Computed values

Zr6Sn2O [P4/mnc, tetragonal], (101) facet / DFT (PBEsol) / surface energy: 1.5 J/m²
RbLuZnSe3 [Cmcm, orthorhombic] / perturbation theory for the dielectric response (r2SCAN) / electronic permittivity behind the polarons: 5.09
Ba2ZnAs2 [Ibam, orthorhombic] / HSE06 hybrid DFT / lattice thermal conductivity in its best direction at 300 K by the Boltzmann equation in HSE06: 1.61 W/(m K)
ThOs2Si2 [I4/mmm, tetragonal], (001) facet / r2SCAN+rVV10 / work function: 2.5 eV